| Crystal | System | Theory | Remark | Change in slab spin moment due to the molecular overlayer (ferromagnetic state) [μB per molecule] |
|---|---|---|---|---|
| clean Co(0001) | ordered monolayer of the phosphonic acid C6H6F9O3P (R-PO(OH)2 → RPO3H* + ½ H2, R = 1H,1H,2H,2H-perfluorohexyl), 3.17 molecules per square nanometre, with 1 in the computational cell | optB88-vdW on rev-vdW-DF2 geometries | not checked against measurements; uncertain by about 0.2 μB | 0.0 |
| clean Ni(111) | ordered monolayer of the amine C6H7N (R-NH2 → RNH2*, R = phenyl), 4.81 molecules per square nanometre, with 2 in the computational cell | r²SCAN+rVV10 on rev-vdW-DF2 geometries | not checked against measurements; uncertain by about 0.2 μB | -0.5 |